First-principles data

- polar orthorhombic HfO2 (space group Pca21), fluorine-titanium pair (F_{O}–Ti_{Hf}), charge 0, spin 1/2, on the O site with 3 Hf at a mean 2.10 Å, about C1 symmetry, nucleus: O with 2 Hf at 2.01 to 2.09 Å and 1 Ti at 2.12 Å, 2.12 Å from the atom with the most spin: DD-PBE0 on HSE06 geometries (remark: the electron may be partly the host's own) Fermi contact hyperfine coupling a_iso of ¹⁷O 2.40 MHz, ¹⁷O dipolar hyperfine coupling T (A∥ = a_iso + 2T) -2.04 MHz, nuclear quadrupole coupling constant of ¹⁷O 1.80 MHz, Voronoi atomic spin population ρ 0.016 electrons
- beta-Ga2O3, sulfur-zinc pair (S_{O}–Zn_{Ga}), charge 0, spin 1/2, on the Ga site with 4 O at a mean 1.84 Å and the O site with 3 Ga at a mean 1.91 Å, about Cs symmetry, nucleus: O with 4 Ga at 1.88 to 2.10 Å, 2.96 Å from the atom with the most spin, mean of 2 alike: DFT-HSE06 (remark: this charge is never the stable one) Fermi contact hyperfine coupling a_iso of ¹⁷O -3.55 MHz, ¹⁷O dipolar hyperfine coupling T (A∥ = a_iso + 2T) -3.48 MHz, nuclear quadrupole coupling constant of ¹⁷O -2.65 MHz, EFG asymmetry parameter η 0.14, Voronoi atomic spin population ρ 0.019 electrons, s contribution to the site's PAW-sphere spin magnetisation 0.001 electrons